Calculated properties

CuAuV2O6 (R3, #146) was studied in MACE-MPA-0 (machine-learned potential) (remark: doubtful: the cell and its end members may not have kept one structure), where its energy relative to the composition-weighted average of CuVO3 and AuVO3 in their R-3 forms equals 21.91 meV/atom.